Calculated properties

Q: What does r2SCAN on r2SCAN+rVV10 geometries give for the reaction Si-H + H2O → Si-OH + H2 of one molecule with one Si-H bond in hydrogenated amorphous silicon carbonitride (SiCN:H) with 39% H (modelled as Si36N22C28H54) (at one 1.49 Å bond picked as typical, with the attacked Si bonded to 1 H and 3 C, and the leaving H to 1 Si) (remark: not checked against measurements; the glass is a bond-switching model)?
A: The energy of the molecule beside the bond before it reacts (relative to the free gas and the empty glass) is -0.17 eV.

Q: What does r2SCAN on r2SCAN+rVV10 geometries give for the reaction Si-O + H2O → Si-OH + H-O of one molecule with one Si-O bond in porous methylated silica glass (SiCOH) containing two CH3 groups per three Si (modeled by Si27C18O45H54) (for one 1.61 Å Si–O bond chosen for its low-energy transition state, attacked Si coordinated by 4 O, leaving O by 2 Si, Si–O–Si angle 148°) (remark: not checked against measurements; the glass is a bond-switching model)?
A: The energy of the molecule beside the bond before it reacts (relative to the free gas and the empty glass) is -0.22 eV.